1. bare (111)-oriented copper surface, surface Cu atom (bonded to 9 Cu, and to Mg of the adsorbate; level with the adsorbate-free surface's top heavy atom; one of 3 alike) beside reacted MgCp2 (split into C5H5Mg (on Cu) and C5H5 (on Cu)), coverage 1.14 per nm²: PBEsol ΔSCF on r²SCAN+rVV10 geometries (remark: its lab check passed, but had no case like this; other products may be lower) copper 2p3/2 electron binding energy below the Fermi level after calibration against a single experimental peak 932.76 eV, Cu 2p3/2 BE shift from the substrate signal -0.05 eV